rev-vdW-DF2 on r2SCAN+rVV10 geometries predicts that the reaction Y-O + NH3 → Y-NH2 + H-O of one molecule with one Y-O bond in a-Y$_{2}$Si$_{2}$O$_{7}$ (for one 2.39 Å bond chosen for a low-energy transition state, attacked Y bonded to 8 O, leaving O bonded to 1 Si and 2 Y at 92° and 112° to that bond) (remark: not checked against measurements; a learned potential made the glass; other bonds change too; the search is unsure in glasses with a metal) has an insertion energy of the intact molecule from the gas phase to a site beside the bond in the empty glass of -0.16 eV.

rev-vdW-DF2 on r2SCAN+rVV10 geometries gives the reaction P-O + HCl → P-Cl + H-O of one molecule with one P-O bond in BPSG (Si$_{28}$B$_{6}$P$_{4}$O$_{75}$ model, Si:B:P = 14:3:2) (at a representative 1.57 Å P–O bond, attacked P coordinated by 4 O, leaving O by 1 P and 1 Si, P–O–Si angle 123°) (remark: not checked against measurements; the glass is a bond-switching model) an insertion energy of the intact molecule from the gas phase to a site beside the bond in the empty glass of -0.43 eV.